DFT results

SOGGA run on Sc₂RuIrZn₂ [Pm] finished: density of states within about 0.4 eV of the Fermi energy = 0.474 states/eV per atom